compound	case	method	remark	result
missing O atom with Se added, near the boundary of amorphous SiO2 on amorphous InGaZnO4 (model 2)	in the amorphous InGaZnO4, 0.5 Å away from interface 1	HSE06	one site in one model; a metastable level; the glass itself may hold the carrier; includes a wider rearrangement of the stack; this method missed its lab check	thermodynamic transition level ε(+2/+1) relative to the valence band maximum of amorphous InGaZnO4 2.15 eV
near-interface oxygen vacancy in a-Al2O3/a-InGaZnO4	at a depth of 0.6 Å in amorphous Al2O3 from interface 1, 3-fold coordinated by Al	HSE06	one site in one model; one charge is only metastable; not converged with the cell's size; a lower structure may be missing; this method missed its lab check	thermodynamic transition level ε(+2/0) relative to the valence band maximum of amorphous InGaZnO4 4.33 eV; energy from the +2/0 transition level up to the amorphous InGaZnO4 CBM -1.71 eV; thermodynamic transition level ε(+2/0) relative to the valence band maximum of amorphous Al2O3 3.97 eV; energy from the +2/0 transition level up to the amorphous Al2O3 CBM 1.47 eV